Computed values

AuFeSe2 [#160], (11-20) face, d_slab = 8.2 Å
functional: DFT-PBE
remark: doubtful: the cells may differ in a second way, such as a distortion that only some of them made, so their differences needn't come from the stated change
surface formation energy: 0.0 J m-2

BaCl2 [P-62m], (10-10) surface, 6.9 Å film
functional: DFT-PBE
remark: doubtful: it includes the strain energy of another functional's geometry
surface formation energy: 0.2 J m-2

FeCo2Ni3 [#99], (110) face, d_slab = 5.2 Å
functional: AM05
remark: doubtful: it includes the strain energy of another functional's geometry
surface formation energy: 3.1 J m-2

OsO2 [P42/mnm], (001) surface, 9.6 Å film
functional: PW91
surface formation energy: 2.1 J m-2

ZrTiO4 [#88], (001) face, d_slab = 7.8 Å
functional: DFT-PBE
remark: doubtful: it includes the strain energy of another functional's geometry
surface formation energy: 0.8 J m-2

AgAl3 [C2/m], (001) surface, 14.9 Å film
functional: MACE-MPA-0 (machine-learned potential)
surface formation energy: 0.8 J m-2

SiC [R-3m], (11-20) surface, 6.2 Å film
functional: Tersoff (force field)
surface formation energy: 2.3 J m-2
experiment: SiC (phase not stated): mean surface energy 2.8 J/m² (ceramic)

Mg2AsI [R3m], (11-20) surface, 11.2 Å film
functional: PBE+D3
remark: doubtful: it includes the strain energy of another functional's geometry
surface formation energy: 0.4 J m-2

L12 Ni3Mn, (111) face, d_slab = 8.1 Å
functional: DFT-PBEsol
surface formation energy: 2.4 J m-2

InF3 [#167], (11-20) face, d_slab = 5.4 Å
functional: MACE-MPA-0 (machine-learned potential)
surface formation energy: 0.7 J m-2

InAlP2 [#160], (11-20) face, d_slab = 9.9 Å
functional: DFT-PBE
remark: doubtful: it includes the strain energy of another functional's geometry
surface formation energy: 0.7 J m-2

CrAs [Pnma], (100) surface, 11.2 Å film
functional: DFT-r2SCAN
remark: doubtful: it includes the strain energy of another functional's geometry
surface formation energy: 1.7 J m-2

GdNiSi [P4/nmm], (100) surface, 6.0 Å film
functional: DFT-PBEsol
surface formation energy: 1.5 J m-2

Pb2SnSe3 [#71], (100) face, d_slab = 8.5 Å
functional: PET-MAD-S 1.6 (machine-learned potential)
surface formation energy: 0.2 J m-2

hcp Ag, (11-20) face, d_slab = 7.3 Å
functional: rev-vdW-DF2
remark: doubtful: it includes the strain energy of another functional's geometry
surface formation energy: 1.1 J m-2
experiment: Ag (Fm-3m): mean surface energy 1.14 J/m² (crystal-vapour)

CuPt-ordered GaAlAs2, (11-20) face, d_slab = 4.0 Å
functional: DFT-PBE
remark: doubtful: it includes the strain energy of another functional's geometry
surface formation energy: 0.5 J m-2

InAlPAs [#160], (11-20) face, d_slab = 4.1 Å
functional: DFT-PBE
remark: doubtful: it includes the strain energy of another functional's geometry
surface formation energy: 0.5 J m-2

RuIrGeSi [P4mm], (110) surface, 6.2 Å film
functional: DFT-PBEsol
surface formation energy: 1.5 J m-2

rocksalt SnSe [#225], (110) face, d_slab = 12.6 Å
functional: SCAN
surface formation energy: 0.2 J m-2

Al4N3P [P3m1], (11-20) surface, 6.5 Å film
functional: PET-MAD-S 1.6 (machine-learned potential)
surface formation energy: 1.2 J m-2

Sr2HfO4 [#55], (010) face, d_slab = 15.5 Å
functional: DFT-PBE
surface formation energy: 1.1 J m-2

alpha-cristobalite SiO2, (001) face, d_slab = 8.6 Å
functional: DFT-PBEsol
remark: doubtful: it includes the strain energy of another functional's geometry
surface formation energy: 2.2 J m-2
experiment: SiO2 (amorphous): mean surface energy 0.259 J/m² (296 K, surface enthalpy, dried precipitated silica gel, heat of solution calorimetry)

AuCu3Sn4 [#164], (10-10) face, d_slab = 3.6 Å
functional: SevenNet-l3i5 (machine-learned potential)
surface formation energy: 0.4 J m-2

Fe2SiP [Pmc21], (010) surface, 17.7 Å film
functional: PET-MAD-S 1.6 (machine-learned potential)
surface formation energy: 3.6 J m-2

MgCd3O4 [#38], (010) face, d_slab = 13.0 Å
functional: DFT-PBE
remark: doubtful: it includes the strain energy of another functional's geometry
surface formation energy: 0.8 J m-2

TiSi [#65], (010) face, d_slab = 6.2 Å
functional: MACE-MPA-0 (machine-learned potential)
surface formation energy: 1.2 J m-2

TlBiSeTe [#160], (11-20) face, d_slab = 6.6 Å
functional: DFT-r2SCAN
remark: doubtful: it includes the strain energy of another functional's geometry
surface formation energy: 0.4 J m-2

LiAlO2 [#92], (001) face, d_slab = 6.3 Å
functional: DFT-PBE
surface formation energy: 1.5 J m-2

Sc2InAl3N6 [#157], (10-10) face, d_slab = 4.9 Å
functional: DFT-PBEsol
surface formation energy: 1.7 J m-2

Ga2AsP [#8], (010) face, d_slab = 5.9 Å
functional: DFT-r2SCAN
remark: doubtful: it includes the strain energy of another functional's geometry
surface formation energy: 0.8 J m-2

Li2AgSn [#225], (110) face, d_slab = 8.9 Å
functional: MACE-MPA-0 (machine-learned potential)
surface formation energy: 0.5 J m-2

In3P2As [#44], (100) face, d_slab = 8.4 Å
functional: DFT-r2SCAN
surface formation energy: 0.7 J m-2